DFT results

| formula | space group | system | theory | remark | diffusion activation energy at constant vacancy concentration [eV] |
|---|---|---|---|---|---|
| MoP | P-6m2 | Ti migration by the vacancy mechanism, on Mo's site, paired with a vacancy of Mo | r2SCAN meta-GGA | this method missed its lab check; a structure wasn't relaxed in its final electronic state; a saddle isn't fully relaxed | 3.96 |
| molybdenum mononitride (MoN) | Pnma | Bi diffusion via vacancies, substituting for Mo, with an Mo vacancy partner, cell setting b < c < a | optB86b-vdW on r2SCAN geometries | the same calculation in r2SCAN missed its lab check; the perfect host can distort, which makes this less sure; a structure wasn't relaxed in its final electronic state | 2.01 |
| OsAl | Pm-3m | V migration by the vacancy mechanism, starting from V on Os's site and a vacancy of Os, whose lowest pair has V moved to Al's site | optB86b-vdW on r2SCAN geometries | the same calculation in r2SCAN missed its lab check; an upper bound | 2.24 |
| trinickel silicide (Ni₃Si) | Pm3̄m | Zr diffusion via vacancies, replacing nickel, with a nickel-site vacancy as its partner | RPBE on r2SCAN geometries | the same calculation in r2SCAN missed its lab check | 0.49 |
| tantalum disilicide (TaSi₂) | P6₂22 | Cd diffusion via vacancies, replacing silicon, with a silicon-site vacancy as its partner | r2SCAN meta-GGA | this method missed its lab check | 0.81 |
| vanadium nitride (VN) | P6̄m2 | Ga diffusion via vacancies, replacing vanadium, with a vanadium-site vacancy as its partner | RPBE on r2SCAN geometries | the same calculation in r2SCAN missed its lab check; a structure wasn't relaxed in its final electronic state | 1.96 |
| IrAl intermetallic | Pm3̄m | Cu diffusion via vacancies, replacing iridium, with an iridium-site vacancy as its partner | RPBE on r2SCAN geometries | the same calculation in r2SCAN missed its lab check; may not be converged with the cell's size; an upper bound | 4.23 |
| diniobium nitride (Nb₂N) | P3̄1m | Ta diffusion via vacancies, replacing niobium, with a niobium-site vacancy as its partner | PBEsol on r2SCAN geometries | the same calculation in r2SCAN missed its lab check | 3.47 |
| RuSi | Pm-3m | Au migration by the vacancy mechanism, on Ru's site, paired with a vacancy of Ru | RPBE on r2SCAN geometries | the same calculation in r2SCAN missed its lab check; may not be converged with the cell's size; an upper bound | 3.07 |
| Nb4N3 | I4/mmm | Hf migration by the vacancy mechanism, on Nb's site, paired with a vacancy of Nb | PBEsol on r2SCAN geometries | the same calculation in r2SCAN missed its lab check | 3.82 |
| titanium diboride (TiB₂) | P6/mmm | Os diffusion via vacancies, replacing titanium, with a titanium-site vacancy as its partner | RPBE on r2SCAN geometries | the same calculation in r2SCAN missed its lab check; may not be converged with the cell's size | 4.76 |
| zirconium carbide (ZrC) | Fm3̄m | Pd diffusion via vacancies, replacing zirconium, with a zirconium-site vacancy as its partner | r2SCAN meta-GGA | this method missed its lab check; a lower path may be missing | 2.06 |
| TaC | Fm-3m | Ca migration by the vacancy mechanism, on Ta's site, paired with a vacancy of Ta | r2SCAN meta-GGA | this method missed its lab check; a saddle isn't fully relaxed | 5.54 |
| niobium nitride (NbN) | P6̄m2 | Ga diffusion via vacancies, replacing niobium, with a niobium-site vacancy as its partner | RPBE on r2SCAN geometries | the same calculation in r2SCAN missed its lab check | 2.10 |
| divanadium nitride (V₂N) | P3̄1m | Cr diffusion via vacancies, replacing vanadium, with a vanadium-site vacancy as its partner | PBEsol on r2SCAN geometries | the same calculation in r2SCAN missed its lab check | 2.69 |
| rhodium aluminide (RhAl) | Pm3̄m | Mn diffusion via vacancies, replacing aluminum, with an aluminum-site vacancy as its partner | r2SCAN meta-GGA | this method missed its lab check | 2.68 |
| Ta2C | P-3m1 | Cr migration by the vacancy mechanism, on Ta's site, paired with a vacancy of Ta | PBEsol on r2SCAN geometries | the same calculation in r2SCAN missed its lab check | 3.03 |
| hafnium carbide (HfC) | Fm3̄m | Ir diffusion via vacancies, replacing hafnium, with a hafnium-site vacancy as its partner | optB86b-vdW on r2SCAN geometries | the same calculation in r2SCAN missed its lab check | 4.16 |
| rhodium silicide (RhSi) | Pnma | Fe diffusion via vacancies, Rh-substitutional, in a pair with V_Rh, axes chosen so that c > a > b | r2SCAN meta-GGA | this method missed its lab check; an upper bound | 2.69 |
| purple plague (AuAl₂) | Fm3̄m | Mg diffusion via vacancies, replacing aluminum, with an aluminum-site vacancy as its partner | RPBE on r2SCAN geometries | the same calculation in r2SCAN missed its lab check | 0.88 |
| trimolybdenum silicide (Mo₃Si) | Pm3̄n | Sb diffusion via vacancies, replacing molybdenum, with a molybdenum-site vacancy as its partner | optB86b-vdW on r2SCAN geometries | the same calculation in r2SCAN missed its lab check; an upper bound | 1.30 |
| Mo₃Al intermetallic | Pm3̄n | Ga diffusion via vacancies, starting from Ga_Mo + V_Mo, lowest-energy pair with Ga moved to the Al site | RPBE on r2SCAN geometries | the same calculation in r2SCAN missed its lab check; an upper bound | 2.10 |
| titanium monosilicide (TiSi) | Pnma | Ru diffusion via vacancies, substituting for Ti, with an Ti vacancy partner, cell setting b < c < a | RPBE on r2SCAN geometries | the same calculation in r2SCAN missed its lab check | 2.62 |
| tungsten carbide (WC) | P6̄m2 | Pt diffusion via vacancies, replacing tungsten, with a tungsten-site vacancy as its partner | r2SCAN meta-GGA | this method missed its lab check | 3.15 |